Calculated properties

r2SCAN+rVV10 predicts that the (010) surface plane of Ta₂Pd₃Se₈ (space group Pbam, orthorhombic) has a surface energy per unit area of 0.39 J m-2.

DFT (r2SCAN) gives the (010) surface plane of In₂AlN₃ (space group Cmc2₁, orthorhombic) a surface energy per unit area of 1.72 J m-2.

DFT (r2SCAN) gives the (211) surface of Sr3Ag4Ga4 (space group Immm) a surface energy per unit area of 0.73 J m-2.

DFT (LDA) gives the (111) surface plane of Ti₃PbC (space group Pm3̄m, cubic) a surface energy per unit area of 2.20 J m-2.

DFT (r2SCAN) gives the (0001) surface plane of Ba₄Nb₃O₁₂ (space group P6₃mc, hexagonal) a surface energy per unit area of 0.48 J m-2.

DFT (r2SCAN) gives the (102) surface plane of VFe₄Co (space group P4/mmm, tetragonal) a surface energy per unit area of 2.75 J m-2.

r2SCAN+rVV10 predicts that the (21̄1̄6) surface plane of Ta₆C₃N (space group R3, rhombohedral) has a surface energy per unit area of 3.31 J m-2.

DFT (r2SCAN) predicts that the (101) surface plane of ZrTaOs (space group Imma, orthorhombic) has a surface energy per unit area of 2.72 J m-2.

DFT (r2SCAN) gives the (011̄2) surface plane of Hf₂AuAl₃ (space group R3̄m, rhombohedral) a surface energy per unit area of 1.95 J m-2.

r2SCAN+rVV10 predicts that the (001) surface plane of Mg₂AsN₃ (space group Cmc2₁, orthorhombic) (remark: may be polar) has a surface energy per unit area of 1.95 J m-2.

DFT (r2SCAN) predicts that the (421̄) surface plane of monoclinic Y₂MoO₆ has a surface energy per unit area of 0.86 J m-2.

DFT (r2SCAN) gives the (10-1) surface of Y6RhS5 (space group C2/m) a surface energy per unit area of 0.78 J m-2.